First-principles data

crystal, system, functional, remark, result
reaction Rh(cod)(Cp)* → Rh(cyclo[CCHCHCHCH])(cod)* + H* on Rh(111), "cod: 1,5-cyclooctadiene", rev-vdW-DF2, -, "stretched C-H bond length in the TS geometry (bond breaking) 1.43 Å; imaginary frequency of the transition state (magnitude, rigid slab) 254 1/cm; total net Bader charge of the adsorbed species in the TS geometry 0.15 e; change in forward activation energy on including zero-point energy -0.13 eV"
bond scission of adsorbed CH2CH2OH that gives CH2CHOH* and H* on molybdenum (110), -, rev-vdW-DF2, -, "stretched C-H bond length in the TS geometry (bond breaking) 1.44 Å; imaginary frequency of the transition state (magnitude, rigid slab) 868 1/cm; total net Bader charge of the adsorbed species in the TS geometry -0.71 e; change in forward activation energy on including zero-point energy -0.17 eV"
the reaction C2H5* → C2H4* + H* on Ru(10-11), -, rev-vdW-DF2, -, "stretched C-H bond length in the TS geometry (bond breaking) 1.52 Å; imaginary frequency of the transition state (magnitude, rigid slab) 904 1/cm; total net Bader charge of the adsorbed species in the TS geometry -0.28 e; change in forward activation energy on including zero-point energy -0.14 eV"
reaction CH4* → CH3* + H* on Al-terminated θ-CuAl2(001) precovered with 4.1 CH3 per nm², simulation cell of 1.46 nm² in the surface plane, rev-vdW-DF2, the surface itself rearranges, "stretched C-H bond length in the TS geometry (bond breaking) 1.48 Å; imaginary frequency of the transition state (magnitude, rigid slab) 1371 1/cm; total net Bader charge of the adsorbed species in the TS geometry -0.81 e; change in forward activation energy on including zero-point energy -0.14 eV"
the reaction cyclo[CH(O)CHCHCHCH]* → cyclo[CCHCH(O)CHCH]* + H* on Ir(211), -, rev-vdW-DF2, -, "stretched C-H bond length in the TS geometry (bond breaking) 1.59 Å; imaginary frequency of the transition state (magnitude, rigid slab) 889 1/cm; total net Bader charge of the adsorbed species in the TS geometry -0.68 e; change in forward activation energy on including zero-point energy -0.19 eV"
surface dissociation step CH3CH2CH2C* + * → CH3CH2CHC* + H* on Al/Ir-terminated IrAl(110), -, rev-vdW-DF2, -, "stretched C-H bond length in the TS geometry (bond breaking) 1.47 Å; imaginary frequency of the transition state (magnitude, rigid slab) 536 1/cm; total net Bader charge of the adsorbed species in the TS geometry -0.82 e; change in forward activation energy on including zero-point energy -0.13 eV"
reaction RuCp2* → Ru(cyclo[CCHCHCHCH])(Cp)* + H* on Al-terminated RuAl(100) precovered with 22.3 Ru per nm², simulation cell of 1.61 nm² in the surface plane, rev-vdW-DF2, "the barrier may be far too high, as the path may not begin at the reactant's lowest pose; the program warned about an electronic state; the search may have missed a lower arrangement of the layer", "stretched C-H bond length in the TS geometry (bond breaking) 1.56 Å; imaginary frequency of the transition state (magnitude, rigid slab) 835 1/cm; total net Bader charge of the adsorbed species in the TS geometry -0.92 e; change in forward activation energy on including zero-point energy -0.15 eV"
the reaction CH2N* → HCN* + H* on Si-terminated Mo3Si(110), -, rev-vdW-DF2, -, "stretched C-H bond length in the TS geometry (bond breaking) 1.68 Å; imaginary frequency of the transition state (magnitude, rigid slab) 821 1/cm; total net Bader charge of the adsorbed species in the TS geometry -1.82 e; change in forward activation energy on including zero-point energy -0.17 eV"
reaction CH3C(CH)CH2* + O* → CH3C(CH)CH* + OH* on the W(110) surface, -, rev-vdW-DF2, -, "stretched C-H bond length in the TS geometry (bond breaking) 1.52 Å; H-O bond length in the transition state (forming bond) 1.21 Å; imaginary frequency of the transition state (magnitude, rigid slab) 1306 1/cm; total net Bader charge of the adsorbed species in the TS geometry -1.97 e; change in forward activation energy on including zero-point energy -0.10 eV"
reaction RuCp2* → Ru(cyclo[CCHCHCHCH])(Cp)* + H* on Ru/Si-terminated CsCl-type RuSi(110), -, rev-vdW-DF2, "the barrier may be too low, as DFT didn't follow the whole path", "stretched C-H bond length in the TS geometry (bond breaking) 1.57 Å; imaginary frequency of the transition state (magnitude, rigid slab) 532 1/cm; total net Bader charge of the adsorbed species in the TS geometry 0.21 e; change in forward activation energy on including zero-point energy -0.13 eV"
the reaction CH3C(CH2)NCCH3* → CH3C(CH)NCCH3* + H* on Si-terminated CoSi2(111), -, rev-vdW-DF2, -, "stretched C-H bond length in the TS geometry (bond breaking) 1.67 Å; imaginary frequency of the transition state (magnitude, rigid slab) 619 1/cm; total net Bader charge of the adsorbed species in the TS geometry -1.94 e; change in forward activation energy on including zero-point energy -0.15 eV"
CH4(ads) → CH3(ads) + H(ads) on Si-terminated IrSi(011) (axes b < a < c), -, rev-vdW-DF2, -, "stretched C-H bond length in the TS geometry (bond breaking) 1.40 Å; imaginary frequency of the transition state (magnitude, rigid slab) 1160 1/cm; total net Bader charge of the adsorbed species in the TS geometry -0.24 e; change in forward activation energy on including zero-point energy -0.11 eV"
surface dissociation step CH3NHCH2* + * → CH3NHCH* + H* on Al/Co-terminated CoAl(110), -, rev-vdW-DF2, -, "stretched C-H bond length in the TS geometry (bond breaking) 1.61 Å; imaginary frequency of the transition state (magnitude, rigid slab) 717 1/cm; total net Bader charge of the adsorbed species in the TS geometry -0.68 e; change in forward activation energy on including zero-point energy -0.12 eV"
bond scission of adsorbed (CH3)3CNH2 that gives CH3C(CH2)(CH3)NH2* and H* on nickel (111), -, rev-vdW-DF2, -, "stretched C-H bond length in the TS geometry (bond breaking) 1.57 Å; imaginary frequency of the transition state (magnitude, rigid slab) 920 1/cm; total net Bader charge of the adsorbed species in the TS geometry -0.05 e; change in forward activation energy on including zero-point energy -0.17 eV"
the reaction (EtCp)* → cyclo[C(CHCH3)CHCHCHCH]* + H* on Co(0001), -, rev-vdW-DF2, -, "stretched C-H bond length in the TS geometry (bond breaking) 1.48 Å; imaginary frequency of the transition state (magnitude, rigid slab) 849 1/cm; total net Bader charge of the adsorbed species in the TS geometry -0.58 e; change in forward activation energy on including zero-point energy -0.15 eV"
the reaction CH3CH2CH2CH* → CH3CH2CH2C* + H* on Co/Si-terminated CoSi(100), -, rev-vdW-DF2, -, "stretched C-H bond length in the TS geometry (bond breaking) 1.64 Å; imaginary frequency of the transition state (magnitude, rigid slab) 604 1/cm; total net Bader charge of the adsorbed species in the TS geometry -0.97 e; change in forward activation energy on including zero-point energy -0.13 eV"
the reaction CHCHCHCHCHCHCCH* + O* → CHCHCHCHCHCHCC* + OH* on Cu(111), -, rev-vdW-DF2, "close to its periodic image, so may depend on the cell's size", "stretched C-H bond length in the TS geometry (bond breaking) 1.32 Å; H-O bond length in the transition state (forming bond) 1.34 Å; imaginary frequency of the transition state (magnitude, rigid slab) 1354 1/cm; total net Bader charge of the adsorbed species in the TS geometry -1.69 e; change in forward activation energy on including zero-point energy -0.14 eV"
reaction Ni(acac)2* → Ni(CH3C(O)CHC(CH2)O)(acac)* + H* on Si-terminated NiSi2(111), acac: acetylacetonate, rev-vdW-DF2, "a lower path, on which other bonds change too, may exist; the barrier may be too low, as DFT didn't follow the whole path", "stretched C-H bond length in the TS geometry (bond breaking) 1.74 Å; imaginary frequency of the transition state (magnitude, rigid slab) 499 1/cm; total net Bader charge of the adsorbed species in the TS geometry -2.34 e; change in forward activation energy on including zero-point energy -0.16 eV"
elementary step C2H6* + * → C2H5* + H* on Al3Ta(110) with Al termination, -, rev-vdW-DF2, -, "stretched C-H bond length in the TS geometry (bond breaking) 1.64 Å; imaginary frequency of the transition state (magnitude, rigid slab) 1138 1/cm; total net Bader charge of the adsorbed species in the TS geometry -0.98 e; change in forward activation energy on including zero-point energy -0.18 eV"
reaction Sc(Me-amd)* → Sc(CH3NC(CH3)NCH2)* + H* on Al/Sc-terminated Al3Sc(111), "Me-amd: N,N'-dimethylacetamidinate", rev-vdW-DF2, -, "stretched C-H bond length in the TS geometry (bond breaking) 1.81 Å; imaginary frequency of the transition state (magnitude, rigid slab) 564 1/cm; total net Bader charge of the adsorbed species in the TS geometry 0.07 e; change in forward activation energy on including zero-point energy -0.19 eV"
bond scission in CH3NCH2* yielding CH3NCH* + H* on Si-terminated TiSi(210) (axes chosen so that b < c < a), -, rev-vdW-DF2, -, "stretched C-H bond length in the TS geometry (bond breaking) 1.62 Å; imaginary frequency of the transition state (magnitude, rigid slab) 1049 1/cm; total net Bader charge of the adsorbed species in the TS geometry -1.37 e; change in forward activation energy on including zero-point energy -0.14 eV"
the reaction CH3CHCH* → CH2CHCH* + H* on Si-terminated tetragonal MoSi2(112), -, rev-vdW-DF2, -, "stretched C-H bond length in the TS geometry (bond breaking) 1.58 Å; imaginary frequency of the transition state (magnitude, rigid slab) 767 1/cm; total net Bader charge of the adsorbed species in the TS geometry -1.18 e; change in forward activation energy on including zero-point energy -0.15 eV"
elementary step C2H6* + * → C2H5* + H* on Al3Ti(110) with Al termination, -, rev-vdW-DF2, -, "stretched C-H bond length in the TS geometry (bond breaking) 1.60 Å; imaginary frequency of the transition state (magnitude, rigid slab) 1242 1/cm; total net Bader charge of the adsorbed species in the TS geometry -0.91 e; change in forward activation energy on including zero-point energy -0.17 eV"
reaction Ni(iPr-dad)* → Ni(CH3CH(CH2)NCHCHNCH(CH3)CH3)* + H* on Ni-terminated δ-Ni2Si(100) (axes b < a < c), "iPr-dad: 1,4-diisopropyl-1,4-diazabutadiene", rev-vdW-DF2, -, "stretched C-H bond length in the TS geometry (bond breaking) 1.69 Å; imaginary frequency of the transition state (magnitude, rigid slab) 809 1/cm; total net Bader charge of the adsorbed species in the TS geometry -0.83 e; change in forward activation energy on including zero-point energy -0.17 eV"